According to DFT (r2SCAN), a Sr3As2O6(10-11) slab (R-3m) has an ionisation energy of 5.39 eV.

According to r²SCAN+rVV10, a TaGdCe2Rb8S12(10-2) slab (C2) has an ionisation energy of 4.48 eV.

According to r²SCAN+rVV10, the (001) surface of LiVO2(OH)2 (P21) has an ionisation energy of 6.63 eV.

At the r²SCAN+rVV10 level, a Na2Se2(10-10) slab (P63/mmc) shows an ionisation energy of 3.55 eV.